Calculated properties

With transition-state theory on HSE06-D3(BJ)//r2SCAN+rVV10, we obtain for the reaction Ge-H* + Si2H6 → Ge-SiH2(SiH3)* + H2 on Ge(100)-(2×1):H with one H per dimer atom (1.28 nm² supercell, gas pressure 10 Pa) (remark: r2SCAN+rVV10 missed its lab check on sticking probabilities; other bonds change too) a log10(r_net / s⁻¹) per site at 150 °C, competing reactions neglected of -14.7, a log10(r_net / s⁻¹) per site at 250 °C, competing reactions neglected of -11.5, a log10(r_net / s⁻¹) per site at 350 °C, competing reactions neglected of -9.4 and a log10(r_net / s⁻¹) per site at 450 °C, competing reactions neglected of -7.8. With transition-state theory on rev-vdW-DF2//r2SCAN+rVV10, we obtain for the reaction Ru(tmm)(CO)3 → Ru(tmm)(CO)2* + CO (Ru(tmm)(CO)3 = tricarbonyl(trimethylenemethane)ruthenium) on aminated m-HfO2(001) with 3.8 bridging NH2/nm² and 3.8 bridging OH/nm² (1.06 nm² supercell, gas pressure 10 Pa) (remark: this method missed its lab check on sticking probabilities; a lower path may exist; a lower, reacted state exists; the slab has a lower form) an Arrhenius activation energy referenced to the adsorbed state at 250 °C of 1.66 eV, a base-10 logarithm of the unimolecular rate constant from the adsorbed state in s⁻¹ at 250 °C of -2.4, a log10(k_rev/s⁻¹) at 250 °C of 9.3 and a log10 γ (γ = reaction probability per collision) at 250 °C of -16.2. With transition-state theory on r2SCAN+rVV10, we obtain for H2 adsorbed on amorphous WO3 with 4.1 OH/nm² (native-oxide model for W) after O-H* + MoCl5 → O-MoCl4* + HCl (1.46 nm² surface unit cell) (remark: not checked against measurements; one patch of a glass that a learned potential made; the precursor's own reaction is doubtful) a log10 of the attempt frequency for molecular desorption in s⁻¹ at 250 °C of 11.3, a common logarithm of k_des in s⁻¹ for the molecularly adsorbed species leaving intact at 150 °C of 12.1, a common logarithm of k_des in s⁻¹ for the molecularly adsorbed species leaving intact at 250 °C of 11.9, a common logarithm of k_des in s⁻¹ for the molecularly adsorbed species leaving intact at 350 °C of 11.8 and a common logarithm of k_des in s⁻¹ for the molecularly adsorbed species leaving intact at 450 °C of 11.7. Calculations on the reaction Ru(EtCp)2 → C14H17Ru* + H* (by C-H scission, on the surface's metal atoms; Ru(EtCp)2 = bis(ethylcyclopentadienyl)ruthenium) at a full inhibitor layer of aniline (bound by aniline → C6H6N* + ½ H2; 3.5 per nm²) on W(110), with half a layer of O in threefold hollows (2×1) (1.70 nm² cell) with r2SCAN+rVV10 (remark: not checked against measurements; an unconfirmed saddle; the inhibitors move aside, over an unknown barrier) yield a saddle-point energy relative to the isolated reactants of 1.88 eV, an E_a from the adsorbed state of 2.45 eV and a ΔE_TS, inhibited minus uninhibited surface, each at its best site of 2.37 eV.